Calculated properties

Ti₂VCoZnSi [Cmcm, no. 63] / DFT-r2SCAN (remark: the magnetic order is undecided) / largest site-resolved magnetic moment: 1.49 μB / saturation magnetic polarisation J_s: 0.02 T / Fermi-level spin polarization magnitude: 1 % / lowest energy among non-FM spin configurations, referenced to FM: -11 meV per magnetic atom
TiW₂Al [Fm-3m, no. 225], (100) face / DFT-r2SCAN / work function: 4.14 eV
Ta4V13Cr3B16 [Pmmm] / DFT-r2SCAN / K_0: 267 GPa
ScNbN₂ [P6₃/mmc, no. 194] / DFT-r2SCAN / calculated E_gap: 0.06 eV
CuSi3 [Pmma] / DFT-r2SCAN / total magnetic moment per atom: 0.00 Bohr magnetons per atom
Ti₂SnO₄ [P-4, no. 81] / r2SCAN+U+rVV10 (remark: the magnetic order is undecided) / total magnetic moment per atom: 0.03 Bohr magnetons per atom
CaMnTiN3 [Cmcm] / DFT-r2SCAN / largest site-resolved magnetic moment: 2.10 μB / saturation magnetic polarisation J_s: 0.00 T / Fermi-level spin polarization magnitude: 0.00 % / lowest energy among non-FM spin configurations, referenced to FM: -185 meV per magnetic atom
SrHfF₆ [Fm-3m, no. 225] / DFT-r2SCAN / K_0: 52 GPa
Gd₂MoO₅ [I4/m, no. 87] / DFT-r2SCAN / total magnetic moment per atom: 0.00 Bohr magnetons per atom
CuV2O6 [C2] / r2SCAN+U / formation enthalpy: -1.95 eV per atom
Bi2CuInO6 [P-1] / HSE06+D3 / calculated E_gap: 2.82 eV
In₂RuO₆ [P2₁2₁2₁, no. 19] / DFT-HSE06 / formation enthalpy: -1.13 eV per atom